{"formula": "o-hafnium(IV) oxide", "sg": "No. 29", "case": "nearest-neighbor N_O–Sc_Hf pair, charge +1, spin 1/2, on the O site with 3 Hf at a mean 2.10 Å, about C1 symmetry, nucleus: Hf with 6 O at 2.04 to 2.21 Å and 1 N at 2.19 Å, 2.19 Å from the atom with the most spin", "xc": "PBEsol on HSE06 geometries", "remark": "the electron may be partly the host's own; the isotropic part lacks core polarization", "isotropic hyperfine coupling constant of ¹⁷⁷Hf [MHz]": -13.3, "axial part (A∥ − A_iso)/2 of the ¹⁷⁷Hf hyperfine tensor [MHz]": -0.17}